Simulation summary

RuF5* → RuF4* + F* on Ru(0001) already carrying 4.9 × 10¹⁴ C2H5/cm², 1.02 nm² cell; rev-vdW-DF2 (remark: the layer has a lower arrangement that the search missed; the search may have missed a lower arrangement of the layer; further bonds break past the saddle); Ru-F distance in the transition state (breaking bond) 2.65 Å; magnitude of the transition state's imaginary frequency (rigid slab) 120 cm-1; net Bader charge on the adsorbate in the transition state -1.84 e; zero-point correction to the forward barrier -0.03 eV